Computed values

Calculations on copper-site palladium in wurtzite-stannite MgCu2SiSe4 (sublattice concentration 1/8) with DFT-r2SCAN yield a total spin magnetic moment of the cell of 1 Bohr magnetons and a largest on-site spin moment of 0.419 Bohr magnetons.
Calculations on a neutral vacant hafnium site in Hf2Fe7 [C2/m] (36 atoms per supercell) with DFT-HSE06 yield a total spin magnetic moment of the cell of 68 Bohr magnetons and a largest on-site spin moment of 3.070 Bohr magnetons.
With r²SCAN+D4, we obtain for selenium-site bismuth (next to 1 Ga and 2 In) in In3GaSe2S2 [Cm] (sublattice concentration 1/6) a total spin magnetic moment of the cell of 1 Bohr magnetons and a largest on-site spin moment of 0.274 Bohr magnetons.
Calculations on sulfur-site antimony (site 1 of 3) in La3NiInS7 [P6_3] (sublattice concentration 1/14) with DFT (LDA) (remark: not the ground state) yield a total spin magnetic moment of the cell of 2.998 Bohr magnetons and a largest on-site spin moment of 1.094 Bohr magnetons.
Calculations on titanium-site rhenium in rutile (titanium dioxide) (sublattice concentration 1/16) with r²SCAN+D3(BJ) yield a total spin magnetic moment of the cell of 3 Bohr magnetons and a largest on-site spin moment of 1.503 Bohr magnetons.
With rVV10, we obtain for a neutral vacant sulfur site (site 2 of 9) in Hf3Zr2S9Se [P3m1] (45 atoms per supercell) (remark: doubtful: the moment doesn't fit the electron count, so bands are partly filled on this k-mesh) a total spin magnetic moment of the cell of 1.558 Bohr magnetons and a largest on-site spin moment of 0.236 Bohr magnetons.
Calculations on Ga substituting for Pb in PbB4O7 [Pmn21] (1 in 4) with DFT-r2SCAN yield a total spin magnetic moment of the cell of 1 Bohr magnetons and a largest on-site spin moment of 0.267 Bohr magnetons.
With DFT-PBEsol, we obtain for scandium-site magnesium in ScIn2N3 [P-3m1] (sublattice concentration 1/4) (remark: doubtful) a total spin magnetic moment of the cell of 0.171 Bohr magnetons and a largest on-site spin moment of 0.025 Bohr magnetons.
Calculations on a neutral vacant germanium site (site 1 of 2) in HfTiGe2O8 [Cm] (36 atoms per supercell) with OFR2 yield a total spin magnetic moment of the cell of 4 Bohr magnetons and a largest on-site spin moment of 1.192 Bohr magnetons.
With MGGAC, we obtain for scandium-site cadmium in Y2ScN3 [Cmc2_1] (25% Cd doping) (remark: doubtful: the moment doesn't fit the electron count, so bands are partly filled on this k-mesh) a total spin magnetic moment of the cell of 0.704 Bohr magnetons and a largest on-site spin moment of 0.151 Bohr magnetons.
With WC, we obtain for a neutral vacant oxygen site (site 4 of 4) in MgCrP2O7 [C2] (33 atoms per supercell) a total spin magnetic moment of the cell of 12 Bohr magnetons and a largest on-site spin moment of 3.737 Bohr magnetons.
With r²SCAN+D4, we obtain for a neutral vacant indium site (site 1 of 5) in In5AlNP5 [Cm] (24 atoms per supercell) (remark: doubtful: the moment doesn't fit the electron count, so bands are partly filled on this k-mesh) a total spin magnetic moment of the cell of 2.444 Bohr magnetons and a largest on-site spin moment of 0.678 Bohr magnetons.
Calculations on a neutral vacant fluorine site (6-fold site) in CsK2PdF5 [P4/mbm] (36 atoms per supercell) with r²SCAN+D3(BJ)-ATM yield a total spin magnetic moment of the cell of 1 Bohr magnetons and a largest on-site spin moment of 0.635 Bohr magnetons.
Calculations on Mo substituting for Ta in Ba2LaTaO6 [C2/m] (1 in 4) with DFT-PBEsol yield a total spin magnetic moment of the cell of 1 Bohr magnetons and a largest on-site spin moment of 0.515 Bohr magnetons.
With DFT-r2SCAN, we obtain for a neutral Sr interstitial in SrCrF4 [I4/mcm] (24-atom cell) a total spin magnetic moment of the cell of 18 Bohr magnetons.
With DFT (LDA), we obtain for a neutral vacant niobium site in strontium pyroniobate [C2/m] (33 atoms per supercell) a total spin magnetic moment of the cell of 3 Bohr magnetons and a largest on-site spin moment of 0.586 Bohr magnetons.
With DFT (LDA), we obtain for a neutral vacant silver site (site 1 of 2) in AgH2SO5 [P-1] (36 atoms per supercell) a total spin magnetic moment of the cell of 1 Bohr magnetons and a largest on-site spin moment of 0.330 Bohr magnetons.
With TASK, we obtain for a substitutional gold impurity in hexagonal diamond silicon (sublattice concentration 1/48) a total spin magnetic moment of the cell of 1.001 Bohr magnetons and a largest on-site spin moment of 0.135 Bohr magnetons.
With optPBE-vdW, we obtain for a neutral vacant iron site in Ba3HfFe2O9 [P-3m1] (30 atoms per supercell) a total spin magnetic moment of the cell of 9.999 Bohr magnetons and a largest on-site spin moment of 2.283 Bohr magnetons.
With mTASK, we obtain for a neutral vacant tantalum site (8-fold site) in MgTiTa2O8 [C2] (48 atoms per supercell) a total spin magnetic moment of the cell of 1 Bohr magnetons and a largest on-site spin moment of 0.741 Bohr magnetons.
With LMBJ, we obtain for oxygen-site carbon (6-fold site) in barium zirconate [I4/mcm] (4.17% C doping) a total spin magnetic moment of the cell of 2 Bohr magnetons and a largest on-site spin moment of 0.739 Bohr magnetons.
With HSE06+D3(BJ), we obtain for the neutral copper interstitial in HfZrSn2S8 [P2/m] (24 atoms per supercell) (remark: doubtful) a total spin magnetic moment of the cell of 0.000 Bohr magnetons and a largest on-site spin moment of 0.000 Bohr magnetons.
With DFT-r2SCAN, we obtain for zinc-site iron (site 1 of 3) in Hg2Zn3Se5 [Cm] (sublattice concentration 1/9) a total spin magnetic moment of the cell of 4.087 Bohr magnetons and a largest on-site spin moment of 3.461 Bohr magnetons.
With r²SCAN+D3(BJ)-ATM, we obtain for a neutral Ga vacancy (next to 1 Ga, 2 S and 1 Se) in a sheet of Ga2SeS (32-atom cell) a total spin magnetic moment of the cell of 1 Bohr magnetons and a largest on-site spin moment of 0.127 Bohr magnetons.
Calculations on Fe substituting for Pt in 1T-PtS2 [P-3m1] (1 in 9) with r²SCAN+rVV10+SOC (remark: doubtful: the moment doesn't fit the electron count, so bands are partly filled on this k-mesh) yield a total spin magnetic moment of the cell of 1.465 Bohr magnetons, a largest on-site spin moment of 1.464 Bohr magnetons and a maximum absolute local orbital moment of 0.062 Bohr magnetons.
With rVV10, we obtain for a neutral Se-on-Mo antisite in WMoSe4 [R3m] (24-atom cell) (remark: doubtful: the moment doesn't fit the electron count, so bands are partly filled on this k-mesh) a total spin magnetic moment of the cell of 0.625 Bohr magnetons and a largest on-site spin moment of 0.255 Bohr magnetons.
Calculations on cobalt-site platinum in MgZrIrCo [F-43m] (sublattice concentration 1/8) with DFT-r2SCAN (remark: doubtful) yield a total spin magnetic moment of the cell of 2.391 Bohr magnetons.
Calculations on gallium-site lead in InMn2GaO6 [R3] (sublattice concentration 1/4) with DFT-PBEsol yield a total spin magnetic moment of the cell of 31 Bohr magnetons and a largest on-site spin moment of 3.539 Bohr magnetons.
Calculations on a neutral vacant chromium site in Ta2CrB6 [P6/mmm] (36 atoms per supercell) with DFT-PBEsol (remark: doubtful) yield a total spin magnetic moment of the cell of 1.292 Bohr magnetons and a largest on-site spin moment of 0.460 Bohr magnetons.
Calculations on a neutral Zn vacancy in MgCdZnO3 [P-4m2] (48-atom cell) with r²SCAN+D3(BJ) yield a total spin magnetic moment of the cell of 2 Bohr magnetons and a largest on-site spin moment of 0.426 Bohr magnetons.
With DFT-HSE06, we obtain for a neutral vacant gold site (next to 4 Ag and 8 Au) in VAu6Ag [P4/mmm] (32 atoms per supercell) a total spin magnetic moment of the cell of 0.000 Bohr magnetons.
With r²SCAN+D4, we obtain for sulfur-site chlorine (site 3 of 6) in MgCd2Zn3S6 [P3m1] (sublattice concentration 1/24) (remark: doubtful) a total spin magnetic moment of the cell of 0.000 Bohr magnetons and a largest on-site spin moment of 0.000 Bohr magnetons.